formula	case	functional	result
gas-phase reaction Hf(CH3O)3Cp + B(OH)(OSiH3)2 → Hf(OB(OSiH3)2)(CH3O)3 + CpH	second reactant: a molecular model of boron's hydroxyl; surface modeled: silica	ωB97X-D3(BJ)	length of the newly formed Hf–O bond in the first product 1.97 Å; Mayer bond order of the first product's new hafnium–oxygen bond 0.84; Hirshfeld stockholder charge on the first product's hafnium atom 0.90 e; H–C internuclear separation for the new bond in the second-listed product 1.11 Å; Mayer bond order of the new H-C bond in the second product 0.92
the gas-phase reaction Hf(CH3O)3Cp + Si(OH)(NH2)3 → Hf(OSi(NH2)3)(CH3O)2Cp + CH3OH	second reactant: a molecular model of a silanol on nitride; surface modeled: silicon nitride	ωB97X-D3(BJ)	length of the newly formed Hf–O bond in the first product 1.97 Å; Mayer bond order of the first product's new hafnium–oxygen bond 0.95; Hirshfeld stockholder charge on the first product's hafnium atom 0.74 e; H–O internuclear separation for the new bond in the second-listed product 0.96 Å; Mayer bond order of the new H-O bond in the second product 0.98
gas-phase reaction HfCp2Cl2 + HOSiH2OSiH2OH → Hf(OSiH2OSiH2OH)Cp2Cl + HCl	second reactant: a molecular model of a pair of neighbouring silanols; surface modeled: silica	ωB97X-D3(BJ)	length of the newly formed Hf–O bond in the first product 1.97 Å; Mayer bond order of the first product's new hafnium–oxygen bond 0.96; length of the newly formed H–O bond in the first product 0.97 Å; Mayer bond order of the first product's new hydrogen–oxygen bond 0.90; Hirshfeld stockholder charge on the first product's hafnium atom 0.59 e; H–Cl internuclear separation for the new bond in the second-listed product 1.28 Å
solute Hf(OH)3-OSi(OH)3 in liquid H2O	unreacted, with the bond to be attacked shown as a dash	B3LYP-D4/C-PCM	Hf–O(leaving group) distance 1.987 Å